DFT results

With r²SCAN, we obtain for GaAs (gallium arsenide) (strained +2.25% in shear between [110] and [001]) a strain-induced change in total energy of 2.159 meV/atom and a shear stress of 1.353 GPa. With rVV10, we obtain for Sn2O3 (tin oxide) [C2/m, No. 12] (-1% (001) biaxial strain) a strain-induced change in total energy of 1.186 meV/atom and an average in-plane stress (tensile positive) of -1.196 GPa. Calculations on ordered Sn0.5Ge0.5S2 [I-4, No. 82] (+3% (100) biaxial strain) with r²SCAN yield a strain-induced change in total energy of 6.728 meV/atom and an average in-plane stress (tensile positive) of 1.303 GPa. With SevenNet-0 (machine-learned potential), we obtain for ordered TiPtGe0.5Si0.5 [R3m, No. 160] (-2.25% [0001] uniaxial strain, lateral dimensions fixed) a strain-induced change in total energy of 5.161 meV/atom and a uniaxial stress σ (positive in tension) of -4.294 GPa. Calculations on Hf2GeS4Se2 [Cm, No. 8] (-1% [010] uniaxial strain) with r2SCAN+rVV10 yield a strain-induced change in total energy of 0.991 meV/atom and a uniaxial stress σ (positive in tension) of -1.363 GPa. Calculations on intermetallic MgRuGa [Pmmm, No. 47] (+2.4% (100) biaxial strain) with MACE-MPA-0 (machine-learned potential) yield a strain-induced change in total energy of 7.846 meV/atom and an average in-plane stress (tensile positive) of 2.795 GPa. With GGA-PBEsol, we obtain for ordered Cs0.25Rb0.5K0.25H [P4/mmm, No. 123] (-3% (001) biaxial strain) a strain-induced change in total energy of 5.144 meV/atom and an average in-plane stress (tensile positive) of -1.113 GPa. Calculations on IrSbP [P21/c] (-1.5% biaxial strain in the (001) plane) with SevenNet-0 (machine-learned potential) yield a strain-induced change in total energy of 3.941 meV/atom and an average in-plane stress (tensile positive) of -2.162 GPa.